Computed values

single zinc atom substituted into the copper lattice 2.1 Å beneath the (111) face; RPBE on rescaled rev-vdW-DF2 geometries (remark: the same calculation in rev-vdW-DF2 missed its lab check on pure metals); substitutional energy of Zn at the Cu site (μ_Zn and μ_Cu from the pure solids) -0.19 eV; energy of the impurity at this site relative to the same kind of site 4.1 Å deep (negative means more stable here) 0.02 eV
Rh in place of one Si atom in the top plane of the Si-terminated CoSi2(111) surface, Rh relaxes off the site; BEEF-vdW on rescaled rev-vdW-DF2 geometries (remark: the same calculation in rev-vdW-DF2 missed its lab check on pure metals; the thin clean slab is slightly more stable with its upper planes slid); substitutional energy of Rh at the Si site (μ_Rh and μ_Si from the pure solids) -0.11 eV; energy of the impurity at this site relative to the same kind of site 6.1 Å deep (negative means more stable here) -0.40 eV
C in place of one Si atom in the top plane of the Si-terminated PtSi(011) surface, axes b < a < c; RPBE on rescaled rev-vdW-DF2 geometries (remark: the same calculation in rev-vdW-DF2 missed its lab check on pure metals; metastable, as the impurity lies lower away from the site); ΔE_sub for C replacing Si, with μ(C) = E(CH4, gas) − 2 E(H2, gas) and μ(Si) = E(solid Si) per atom 4.89 eV; energy of the impurity at this site relative to the same kind of site 5.1 Å deep (negative means more stable here) -0.13 eV
Ru/Si-terminated RuSi(110) (CsCl structure) with one Si atom at a depth of 4.2 Å replaced by Cl; r2SCAN+rVV10 on rescaled rev-vdW-DF2 geometries (remark: the same calculation in rev-vdW-DF2 missed its lab check on pure metals); formation energy of substitutional Cl on the Si site relative to HCl(g) − 1/2 H2(g) and Si(s) 5.34 eV
Zn in place of one Ni atom 4.0 Å below the ferromagnetic Ni(111) surface; BEEF-vdW on rescaled rev-vdW-DF2 geometries (remark: the same calculation in rev-vdW-DF2 missed its lab check on pure metals); Zn-for-Ni substitutional energy E_subst (reference states: pure solid Zn, pure ferromagnetic solid Ni) -0.38 eV
Zn in place of one Si atom 0.4 Å below the Sc-terminated ScSi(010) surface, axes c < a < b; rev-vdW-DF2 (remark: this method missed its lab check on pure metals); substitutional energy of Zn at the Si site (μ_Zn and μ_Si from the pure solids) 0.77 eV
Zr-substituted Ru(0001) (one host atom replaced in the top layer); RPBE on rescaled rev-vdW-DF2 geometries (remark: the same calculation in rev-vdW-DF2 missed its lab check on pure metals); substitutional energy of Zr at the Ru site (μ_Zr and μ_Ru from the pure solids) -1.43 eV; energy of the impurity at this site relative to the same kind of site 4.2 Å deep (negative means more stable here) -1.21 eV
copper in place of an tantalum atom in amorphous Ta4N5, average over sites; RPBE on r2SCAN geometries (remark: not checked against measurements; a learned potential made the glass); E_f of the substitutional defect relative to bulk Cu and bulk Ta 1.80 eV
C_Si defect 1.4 Å beneath the Si-terminated MnP-type RhSi(011) surface, indexed with b < a < c, C off-site after relaxation; RPBE on rescaled rev-vdW-DF2 geometries (remark: the same calculation in rev-vdW-DF2 missed its lab check on pure metals); ΔE_sub for C replacing Si, with μ(C) = E(CH4, gas) − 2 E(H2, gas) and μ(Si) = E(solid Si) per atom 4.91 eV; energy of the impurity at this site relative to the same kind of site 4.2 Å deep (negative means more stable here) -0.40 eV
Cu placed in a single Ti vacancy 4.2 Å below the γ-TiAl(110) surface with Al termination, indices in the basis of the four-atom cell's lattice vectors; rev-vdW-DF2 (remark: this method missed its lab check on pure metals); substitutional energy of Cu at the Ti site (μ_Cu and μ_Ti from the pure solids) 0.54 eV
Al3Sc(111) slab with one N atom substituted at the Al site 4.9 Å below its Al/Sc-terminated surface, off-site relaxation of N; rev-vdW-DF2 (remark: this method missed its lab check on pure metals); substitutional incorporation energy (N source: gaseous NH3 minus 3/2 H2, Al sink: crystalline Al) 0.78 eV
I in place of one Si atom 1.4 Å below the Si-terminated NiSi2(111) surface; r2SCAN+rVV10 on rescaled rev-vdW-DF2 geometries (remark: the same calculation in rev-vdW-DF2 missed its lab check on pure metals; metastable, as the impurity lies over 1 eV lower away from the site); formation energy of substitutional I on the Si site relative to HI(g) − 1/2 H2(g) and Si(s) 4.62 eV; energy of the impurity at this site relative to the same kind of site 4.6 Å deep (negative means more stable here) -0.13 eV
single magnesium atom substituted into the iridium lattice 1.8 Å beneath the (100) face; r2SCAN+rVV10 on rescaled rev-vdW-DF2 geometries (remark: the same calculation in rev-vdW-DF2 missed its lab check on pure metals; the real surface reconstructs, unlike this one); substitutional energy of Mg at the Ir site (μ_Mg and μ_Ir from the pure solids) -0.78 eV; energy of the impurity at this site relative to the same kind of site 3.8 Å deep (negative means more stable here) -0.11 eV
single Zn_Mo defect on a site 0.7 Å under the stepped (321) surface of Mo; r2SCAN+rVV10 on rescaled rev-vdW-DF2 geometries (remark: the same calculation in rev-vdW-DF2 missed its lab check on pure metals); substitutional energy of Zn at the Mo site (μ_Zn and μ_Mo from the pure solids) -0.45 eV; energy of the impurity at this site relative to the same kind of site 4.0 Å deep (negative means more stable here) -0.99 eV
Ge in place of one Si atom 3.5 Å below the Ni-terminated δ-Ni2Si(100) surface, axes b < a < c; r2SCAN+rVV10 on rescaled rev-vdW-DF2 geometries (remark: the same calculation in rev-vdW-DF2 missed its lab check on pure metals; the clean slab may be magnetic); substitutional energy of Ge at the Si site (μ_Ge and μ_Si from the pure solids) 0.80 eV
Ge in place of one Al atom 4.1 Å below the Al/Co-terminated CoAl(110) surface; RPBE on rescaled rev-vdW-DF2 geometries (remark: the same calculation in rev-vdW-DF2 missed its lab check on pure metals); substitutional energy of Ge at the Al site (μ_Ge and μ_Al from the pure solids) 0.88 eV